- hexagonal boron nitride, Mg-on-B substitution, charge +1, S = 1, close to C₃ᵥ site symmetry, experimental lattice parameters: HSE06 net spin on all the B atoms 0.05 electrons, net spin on all the Mg atoms 0.00 electrons, net spin on all the N atoms 1.95 electrons
- 4H-carborundum (P63mc), B-on-Si substitution neighboring a C-on-Si antisite defect, 4H, q = 0, S = 1/2, Si(k)–Si(k) sites, approx. C1 symmetry: DD-PBE0 on HSE06 geometries net spin on all the B atoms 0.02 electrons, net spin on all the C atoms 0.91 electrons, net spin on all the Si atoms 0.07 electrons